First-principles data

crystal; case; method; distance from the Si antisite atom to the nearest other Si atom [Å]; minimum Si-Ti distance from the antisite atom [Å]; q_Bader(Si antisite) [e]; V_Voronoi of the Si antisite atom [Å3]
Si-for-Ti substitution at the (113) twin interface in TiSi₂ with the C54 structure; most stable site, one antisite atom per 0.72 nm², with a the shortest axis and c the longest; r²SCAN; 2.51; 2.68; -0.27; 15.7